crystal, space group, functional, O₂ mass uptake (step 1) [%]
sodium tin nitride (NaSnN), P6₃mc, r2SCAN meta-GGA, 1.8
intermetallic Ho₂NiPt₇, Pm, r2SCAN meta-GGA, 0.5